First-principles data

Q: What does r²SCAN+rVV10 give for the band of the bend of OH bonded to Si (the higher in wavenumber of 2 such; one mode per cell) at the reacting site after the step O-HfBr3* + H2O → O-HfBr2(OH)* + HBr (earlier: HfBr4 binds at O-H and loses Br as HBr) on (101) surface of α-cristobalite SiO₂ with 4.9 Q³ silanols/nm² (simulation cell of 1.6 nm²) (remark: such values missed their lab check in r2SCAN+rVV10; the product may have lower forms)?
A: The harmonic wavenumber is 1023 cm-1 and the harmonic wavenumber with D in place of H is 793 cm-1.